We ran the RPA on a reaction (on r2SCAN's orbitals) on α-LiAlH4 and found that its RPA H2 release energy is 0.20 eV per molecule.